Calculated properties

Compound	Symmetry	Case	Functional	Theoretical smallest valence-to-conduction band gap at the same k-point [eV]
Al5P2Sb3	Imm2	(100) surface, 8.3 Å film	sX-LDA	1.377